{"compound": "Al0.5Pd0.5F3", "space_group": "R-3c", "system": "random alloy", "method": "DFT (r2SCAN)", "ΔE_mix [meV atom⁻¹]": 45.0, "ΔH_mix/[x(1 − x)] [eV per shared site]": 0.720, "spin magnetisation per atom [Bohr magnetons per atom]": 0.13, "crystallographic density Dx [g/cm^3]": 4.44, "relative excess volume V^E/V_Vegard [%]": -1.8}
{"compound": "V0.75Ti0.25O2", "space_group": "Pnma", "system": "random alloy", "method": "r²SCAN+U", "ΔE_mix [meV atom⁻¹]": -9.6, "ΔH_mix/[x(1 − x)] [eV per shared site]": -0.154, "spin magnetisation per atom [Bohr magnetons per atom]": 0.25, "crystallographic density Dx [g/cm^3]": 4.17, "relative excess volume V^E/V_Vegard [%]": 0.4}
{"compound": "Cu₀.₁₂₅Zn₀.₈₇₅O", "space_group": "P6₃mc", "system": "random-alloy phase", "method": "DFT (r2SCAN)", "ΔE_mix [meV atom⁻¹]": 20.3, "ΔH_mix/[x(1 − x)] [eV per shared site]": 0.371, "spin magnetisation per atom [Bohr magnetons per atom]": 0.06, "crystallographic density Dx [g/cm^3]": 5.73, "relative excess volume V^E/V_Vegard [%]": 0.3}
{"compound": "Zr₀.₇₄₃Hf₀.₂₅₇S₂", "space_group": "P-3m1", "system": "random-alloy phase", "method": "r²SCAN+rVV10", "ΔE_mix [meV atom⁻¹]": 0.4, "ΔH_mix/[x(1 − x)] [eV per shared site]": 0.007, "crystallographic density Dx [g/cm^3]": 4.33, "relative excess volume V^E/V_Vegard [%]": 0.0}